rhombohedral Ag2BaGa2Mg2(11-20) slab in No. 166, 11.3 Å film by r2SCAN meta-GGA → mean nearest-neighbour (NN) spacing 2.796 Å, slab thickness d between the centres of the outermost atoms 9.239 Å, minimum distance between any two atoms 2.639 Å